low-density amorphous InGaZnO4 (5.24 g/cm³), In atom (bonded to 5 O at 2.09 to 2.17 Å), quenched structure 2, no defects / HSE06 on r2SCAN geometries (remark: such values missed their lab check, which had only other elements; a learned potential made the glass) / ¹¹⁵In quadrupolar coupling constant C_Q 108 MHz
SiF2 on am-SiO2 with a surface OH concentration of 4.1×10¹⁴ cm⁻², undissociated, 0.69 molecules/nm² / rev-vdW-DF2//r2SCAN+rVV10 (remark: the same calculation in r2SCAN+rVV10 missed its lab check; one small patch, and a learned potential made the glass; the surface is metastable, as it has a lower form; at best metastable, as a reacted form is lower in r2SCAN+rVV10) / adsorption energy E_ads (negative = exothermic) -0.69 eV
aminated monoclinic HfO2(001), with 3.8 bridging NH2 and 3.8 bridging OH per nm², after adsorbing 7.6 HCl per nm², 1.05 nm² cell / HSE06//r2SCAN+rVV10 (remark: a rebuilt layer, which a real surface needn't reach; the starting surface has a lower form) / vacuum potential energy step change from the unmodified surface, relative to the deep-slab potential 0.52 eV
decomposition of adsorbed CH3C(C)CHC(C)CH3 to adsorbed CH3C(C)CH and adsorbed CH3CC on the Ru(0001) surface / rev-vdW-DF2 (remark: not checked against measurements) / energy of reaction with all species adsorbed separately 0.49 eV